optB88-vdW//rev-vdW-DF2 gives the reaction Ni(iPr-dad)2(g) + Si2H6(g) → NiSi2(s) + iPr-dad(g) + CH3CHCH2(g) + CH2CCH2(g) + 2 HCN(g) + 5 H2(g) (iPr-dad: 1,4-diisopropyl-1,4-diazabutadiene) (remark: this method missed its lab check, putting depositions too far uphill) an electronic reaction energy of 5.17 eV, a reaction free energy with each gas at 1 bar (200 °C) of -1.38 eV, a reaction free energy with each gas at 1 bar (300 °C) of -2.55 eV and a reaction free energy with each gas at 1 bar (400 °C) of -3.72 eV.
RPBE//rev-vdW-DF2 predicts that the reaction Ti(CH3)2Cp2(g) + 2 SiCl4(g) + 8 H2(g) → TiSi2(s) + 6 C2H4(g) + 8 HCl(g) (remark: this method missed its lab check, putting depositions too far uphill) has an electronic reaction energy of 5.16 eV, a reaction free energy with each gas at 1 bar (200 °C) of 2.56 eV, a reaction free energy with each gas at 1 bar (300 °C) of 1.92 eV and a reaction free energy with each gas at 1 bar (400 °C) of 1.30 eV.
r²SCAN+rVV10//rev-vdW-DF2 gives the reaction ScCp2Cl(g) + 4 AlH3(N(CH3)3)(g) → Al3Sc(s) + AlCl(g) + 2 CpH(g) + 4 N(CH3)3(g) + 5 H2(g) (remark: this method missed its lab check, putting depositions too far uphill) an electronic reaction energy of 3.61 eV, a reaction free energy with each gas at 1 bar (200 °C) of -0.80 eV, a reaction free energy with each gas at 1 bar (300 °C) of -1.67 eV and a reaction free energy with each gas at 1 bar (400 °C) of -2.55 eV.
r²SCAN+rVV10//rev-vdW-DF2 gives the reaction Rh(CH2CHCH2)3(g) + 9 HCOOH(g) → Rh(s) + 18 CO(g) + 33/2 H2(g) (remark: this method missed its lab check, putting depositions too far uphill) an electronic reaction energy of 23.50 eV, a reaction free energy with each gas at 1 bar (200 °C) of 3.35 eV, a reaction free energy with each gas at 1 bar (300 °C) of 0.01 eV and a reaction free energy with each gas at 1 bar (400 °C) of -3.35 eV.
RPBE//rev-vdW-DF2 predicts that the reaction RuCl2(CO)3(g) + H2O(g) → Ru(s) + 3 CO(g) + 1/2 O2(g) + 2 HCl(g) (remark: this method missed its lab check, putting depositions too far uphill) has an electronic reaction energy of 4.42 eV, a reaction free energy with each gas at 1 bar (200 °C) of 1.82 eV, a reaction free energy with each gas at 1 bar (300 °C) of 1.36 eV and a reaction free energy with each gas at 1 bar (400 °C) of 0.90 eV.
RPBE//rev-vdW-DF2 gives the reaction Co(iPr-amd)2(g) + Al(CH3)3(g) → CoAl(s) + 2 CH3CN(g) + 13/2 C2H4(g) + 2 HCN(g) + 9/2 H2(g) (iPr-amd: N,N'-diisopropylacetamidinate) (remark: this method missed its lab check, putting depositions too far uphill) an electronic reaction energy of 7.48 eV, a reaction free energy with each gas at 1 bar (200 °C) of -3.22 eV, a reaction free energy with each gas at 1 bar (300 °C) of -5.11 eV and a reaction free energy with each gas at 1 bar (400 °C) of -6.99 eV.
RPBE//rev-vdW-DF2 predicts that the reaction 2 MoO2Cl2(g) + SiH(CH3)3(g) → Mo(s) + MoOCl2(g) + SiCl2(g) + 3 CO(g) + 5 H2(g) (remark: this method missed its lab check, putting depositions too far uphill) has an electronic reaction energy of 9.15 eV, a reaction free energy with each gas at 1 bar (200 °C) of 3.61 eV, a reaction free energy with each gas at 1 bar (300 °C) of 2.66 eV and a reaction free energy with each gas at 1 bar (400 °C) of 1.71 eV.
r²SCAN+rVV10//rev-vdW-DF2 gives the reaction 23 Mo(s) + Mo(N(CH3)2)4(g) → 8 Mo2C(s) + 4 Mo2N(s) + 12 H2(g) (remark: this method missed its lab check, putting depositions too far uphill) an electronic reaction energy of -4.98 eV, a reaction free energy with each gas at 1 bar (200 °C) of -13.84 eV, a reaction free energy with each gas at 1 bar (300 °C) of -15.09 eV and a reaction free energy with each gas at 1 bar (400 °C) of -16.40 eV.
rev-vdW-DF2 gives the reaction 3 Ir(C2H4)2Cp(g) + 5 SiH3CH3(g) → Ir3Si5(s) + 3 CpH(g) + 17/2 C2H4(g) + 17/2 H2(g) (remark: this method missed its lab check, putting depositions too far uphill) an electronic reaction energy of -1.39 eV, a reaction free energy with each gas at 1 bar (200 °C) of -9.54 eV, a reaction free energy with each gas at 1 bar (300 °C) of -11.05 eV and a reaction free energy with each gas at 1 bar (400 °C) of -12.56 eV.
optB88-vdW//rev-vdW-DF2 predicts that the reaction Ta(N(CH3)2)5(g) + 3/2 [AlH(CH3)2]3(g) → Al3Ta(s) + 3/2 Al(CH3)3(g) + 5 CH3NCH2(g) + 5/2 H2(g) + 9/2 CH4(g) (remark: this method missed its lab check, putting depositions too far uphill) has an electronic reaction energy of 5.45 eV, a reaction free energy with each gas at 1 bar (200 °C) of -2.43 eV, a reaction free energy with each gas at 1 bar (300 °C) of -3.92 eV and a reaction free energy with each gas at 1 bar (400 °C) of -5.40 eV.
RPBE//rev-vdW-DF2 predicts that the reaction Ir(MeCp)(chd)(g) → Ir(s) + chd(g) + 17/18 cyclo[C(CH2)CHCHCHCH](g) + 1/3 CH4(g) (chd: 1,3-cyclohexadiene) (remark: this method missed its lab check, putting depositions too far uphill) has an electronic reaction energy of 0.21 eV, a reaction free energy with each gas at 1 bar (200 °C) of -0.95 eV, a reaction free energy with each gas at 1 bar (300 °C) of -1.16 eV and a reaction free energy with each gas at 1 bar (400 °C) of -1.38 eV.
rev-vdW-DF2 gives the reaction Co(acac)2(g) + SiHCl3(g) + 2 H2(g) → CoSi(s) + 2 CH3CCH(g) + C2H4(g) + 2 CO(g) + 3 HCl(g) + 2 H2O(g) (acac: acetylacetonate) (remark: this method missed its lab check, putting depositions too far uphill) an electronic reaction energy of 7.17 eV, a reaction free energy with each gas at 1 bar (200 °C) of 2.15 eV, a reaction free energy with each gas at 1 bar (300 °C) of 1.17 eV and a reaction free energy with each gas at 1 bar (400 °C) of 0.21 eV.
rev-vdW-DF2 gives the reaction 1/2 [Cu(iPr-amd)]2(g) + 3 AlH3(N(CH3)3)(g) → CuAl2(s) + AlH2(iPr-amd)(g) + 3 N(CH3)3(g) + 7/2 H2(g) (iPr-amd: N,N'-diisopropylacetamidinate) (remark: this method missed its lab check, putting depositions too far uphill) an electronic reaction energy of -1.60 eV, a reaction free energy with each gas at 1 bar (200 °C) of -4.26 eV, a reaction free energy with each gas at 1 bar (300 °C) of -4.77 eV and a reaction free energy with each gas at 1 bar (400 °C) of -5.29 eV.
rev-vdW-DF2 gives the reaction WO2Cl2(g) + 2 SiCl4(g) + 7 H2(g) → WSi2(s) + 10 HCl(g) + 2 H2O(g) (remark: this method missed its lab check, putting depositions too far uphill) an electronic reaction energy of 5.74 eV, a reaction free energy with each gas at 1 bar (200 °C) of 4.42 eV, a reaction free energy with each gas at 1 bar (300 °C) of 4.06 eV and a reaction free energy with each gas at 1 bar (400 °C) of 3.72 eV.
RPBE//rev-vdW-DF2 predicts that the reaction Mo(N(CH3)2)4(g) + Si2H6(g) → MoSi2(s) + 4 HN(CH3)2(g) + H2(g) (remark: this method missed its lab check, putting depositions too far uphill) has an electronic reaction energy of -3.68 eV, a reaction free energy with each gas at 1 bar (200 °C) of -5.24 eV, a reaction free energy with each gas at 1 bar (300 °C) of -5.62 eV and a reaction free energy with each gas at 1 bar (400 °C) of -5.99 eV.
r²SCAN+rVV10//rev-vdW-DF2 gives the reaction 14 Al(CH3)2Cl(g) + TiF4(g) → Al3Ti(s) + 7 Al(CH3)Cl2(g) + 4 AlF(g) + 21 CH3(g) (remark: this method missed its lab check, putting depositions too far uphill) an electronic reaction energy of 41.28 eV, a reaction free energy with each gas at 1 bar (200 °C) of 28.75 eV, a reaction free energy with each gas at 1 bar (300 °C) of 26.55 eV and a reaction free energy with each gas at 1 bar (400 °C) of 24.37 eV.
rev-vdW-DF2 gives the reaction 7/6 [Al(N(CH3)2)3]2(g) + TiCl4(g) → TiAl(s) + 4/3 AlCl3(g) + 7/2 HN(CH3)2(g) + 7/2 CH3NCH2(g) (remark: this method missed its lab check, putting depositions too far uphill) an electronic reaction energy of 8.07 eV, a reaction free energy with each gas at 1 bar (200 °C) of 2.62 eV, a reaction free energy with each gas at 1 bar (300 °C) of 1.58 eV and a reaction free energy with each gas at 1 bar (400 °C) of 0.55 eV.
optB88-vdW//rev-vdW-DF2 gives the reaction TaF5(g) + 13/4 SiH3N(CH3)2(g) → TaSi2(s) + 5/4 SiF4(g) + 13/4 CH3NCH2(g) + 13/2 H2(g) (remark: this method missed its lab check, putting depositions too far uphill) an electronic reaction energy of 2.43 eV, a reaction free energy with each gas at 1 bar (200 °C) of -1.98 eV, a reaction free energy with each gas at 1 bar (300 °C) of -2.75 eV and a reaction free energy with each gas at 1 bar (400 °C) of -3.53 eV.
RPBE//rev-vdW-DF2 predicts that the reaction 5 [AlH(CH3)2]2(g) + TiI4(g) → TiAl2(s) + 4 Al(CH3)3(g) + 4 Al(CH3)2I(g) + 5 H2(g) (remark: this method missed its lab check, putting depositions too far uphill) has an electronic reaction energy of 1.55 eV, a reaction free energy with each gas at 1 bar (200 °C) of -3.65 eV, a reaction free energy with each gas at 1 bar (300 °C) of -4.65 eV and a reaction free energy with each gas at 1 bar (400 °C) of -5.66 eV.
RPBE//rev-vdW-DF2 predicts that the reaction 3/2 MoSi2(s) + Mo(N(CH3)2)4(g) → Si3N4(s) + 5/2 MoC(s) + H2(g) + 11/2 CH4(g) (remark: this method missed its lab check, putting depositions too far uphill) has an electronic reaction energy of -9.07 eV, a reaction free energy with each gas at 1 bar (200 °C) of -12.60 eV, a reaction free energy with each gas at 1 bar (300 °C) of -13.19 eV and a reaction free energy with each gas at 1 bar (400 °C) of -13.77 eV.
optB88-vdW//rev-vdW-DF2 predicts that the reaction Ir(acac)(CO)2(g) + SiH2Cl2(g) → IrSi(s) + CH3C(O)CHCCH2(g) + 1/2 CO2(g) + 3/2 CO(g) + 2 HCl(g) + 1/2 H2O(g) (acac: acetylacetonate) (remark: this method missed its lab check, putting depositions too far uphill) has an electronic reaction energy of 2.96 eV, a reaction free energy with each gas at 1 bar (200 °C) of 0.26 eV, a reaction free energy with each gas at 1 bar (300 °C) of -0.25 eV and a reaction free energy with each gas at 1 bar (400 °C) of -0.76 eV.
rev-vdW-DF2 gives the reaction RhH(PF3)4(g) + AlCl3(g) + H2(g) → RhAl(s) + 4 PF3(g) + 3 HCl(g) (remark: this method missed its lab check, putting depositions too far uphill) an electronic reaction energy of 2.75 eV, a reaction free energy with each gas at 1 bar (200 °C) of -0.35 eV, a reaction free energy with each gas at 1 bar (300 °C) of -0.94 eV and a reaction free energy with each gas at 1 bar (400 °C) of -1.53 eV.
r²SCAN+rVV10//rev-vdW-DF2 predicts that the reaction Ir(CH2CHCH2)(CO)3(g) + 2 Al(CH3)2Cl(g) → IrAl(s) + Al(CH3)Cl2(g) + CH3CHCH2(g) + 3/2 C2H2(g) + 3 CO(g) + 5/2 H2(g) (remark: this method missed its lab check, putting depositions too far uphill) has an electronic reaction energy of 4.81 eV, a reaction free energy with each gas at 1 bar (200 °C) of 0.60 eV, a reaction free energy with each gas at 1 bar (300 °C) of -0.14 eV and a reaction free energy with each gas at 1 bar (400 °C) of -0.88 eV.
RPBE//rev-vdW-DF2 gives the reaction Co(CO)4(g) + 4 SiH3Cl(g) → CoSi2(s) + 2 SiCl2(g) + 4 CO(g) + 6 H2(g) (remark: this method missed its lab check, putting depositions too far uphill) an electronic reaction energy of 3.51 eV, a reaction free energy with each gas at 1 bar (200 °C) of -0.99 eV, a reaction free energy with each gas at 1 bar (300 °C) of -1.83 eV and a reaction free energy with each gas at 1 bar (400 °C) of -2.66 eV.